DFT results

According to DFT (LDA), MgP2SnS6 (C2) has a hole conductivity effective mass (directional harmonic mean) of 0.939 m₀.

According to PBE+U, BiSbV2O8 (P422) has a hole conductivity effective mass (directional harmonic mean) of 0.429 m₀.

According to DFT (r2SCAN), Mg4SnSiO8 (F-43m) (remark: doubtful: two programs disagree under PBEsol) has a hole conductivity effective mass (directional harmonic mean) of 3.503 m₀.

At the DFT (r2SCAN) level, an ultrathin sheet of alpha-GeS (2 layers) (remark: doubtful) shows a hole conductivity effective mass (directional harmonic mean) of 0.380 m₀.

According to r²SCAN+rVV10, an ultrathin sheet of InOBr (Pmmn) (2 layers) (remark: doubtful) has a hole conductivity effective mass (directional harmonic mean) of 1.305 m₀.

At the DFT (PBEsol) level, BaSrZrSnO6 (I4/mmm) (remark: doubtful) shows a hole conductivity effective mass (directional harmonic mean) of 1.283 m₀.

According to DFT (LDA), As4P3Br3 (Cm) has a hole conductivity effective mass (directional harmonic mean) of 0.704 m₀.

At the TPSS level, Sc2AlIn3N6 (P2/m) (remark: doubtful) shows a hole conductivity effective mass (directional harmonic mean) of 0.660 m₀.

According to DFT (PBEsol), MgCdZnO3 (Cm) (remark: doubtful) has a hole conductivity effective mass (directional harmonic mean) of 0.646 m₀.

At the DFT (PBEsol) level, In3AlGa2P3As3 (Cm) (remark: doubtful: the gap is so narrow that the bands may be inverted) shows a hole conductivity effective mass (directional harmonic mean) of 0.076 m₀.

According to RPBE, ordered Cd0.8Hg0.2Te (I-4) has a hole conductivity effective mass (directional harmonic mean) of 0.134 m₀.

According to DFT (r2SCAN), In2Ga3AsN4 (P1) has a hole conductivity effective mass (directional harmonic mean) of 0.170 m₀ and a mixing energy relative to In2Ga3As5 and In2Ga3N5 in the C2 structure of 126.5 meV atom⁻¹.

At the DFT (PBE) level, LuGe2NbO8 (I-4m2) (remark: doubtful) shows a hole conductivity effective mass (directional harmonic mean) of 1.428 m₀.

At the r²SCAN+D3(BJ)-ATM level, Sn4SSe7 (Pm) (remark: doubtful: the k-points may have missed a band edge, or a crossing of bands) shows a hole conductivity effective mass (directional harmonic mean) of 0.469 m₀.

According to PBE+D3(BJ), InS (P6_3/mmc) has a hole conductivity effective mass (directional harmonic mean) of 0.261 m₀.

At the DFT (PBE) level, LaYGa2O6 (I-42m) (remark: doubtful) shows a hole conductivity effective mass (directional harmonic mean) of 0.957 m₀.

According to DFT (PBEsol), ZrSn2GeO8 (Pm) has a hole conductivity effective mass (directional harmonic mean) of 1.580 m₀ and a mixing energy relative to Sn3GeO8 and Zr3GeO8 in the P2/m structure of 3.697 meV atom⁻¹.

According to r²SCAN+rVV10, an ultrathin sheet of V2MoO8 (Cm) (2 layers) has a hole conductivity effective mass (directional harmonic mean) of 6.939 m₀.

According to DFT (r2SCAN), CaMgNi4O8 (I-4) has a hole conductivity effective mass (directional harmonic mean) of 1.847 m₀, a max. atomic spin moment ms of 0.853 μ_B and a mixing energy relative to MgNi2O4 and CaNi2O4 in the I41/a structure of 17.12 meV atom⁻¹.

At the DFT (PBE) level, K4AgAuAs2 (C2/m) shows a hole conductivity effective mass (directional harmonic mean) of 1.540 m₀.

At the DFT (PBE) level, ordered Ga0.8Al0.2As (Cm) shows a hole conductivity effective mass (directional harmonic mean) of 0.076 m₀.

According to DFT (PBEsol), Y4O4TeSe (Cmmm) has a hole conductivity effective mass (directional harmonic mean) of 0.546 m₀.

According to DFT (PBE), Mg4ZnHg3Se2Te6 (Cm) has a hole conductivity effective mass (directional harmonic mean) of 0.196 m₀ and a mixing energy relative to Mg2Hg2SeTe3 and Mg2Zn2SeTe3 in the Pmm2 structure of 0.997 meV atom⁻¹.

At the DFT (LDA) level, r-BN (R3m) shows a hole conductivity effective mass (directional harmonic mean) of 0.879 m₀.